First-principles data

| Compound | Symmetry | Method | D(E) averaged from about 0.2 eV below to about 0.2 eV above EF [states/eV per atom] | Average vF [10⁵ m/s] |
|---|---|---|---|---|
| NbIr3 | Pm-3m | mBEEF | 0.349 | 6.459 |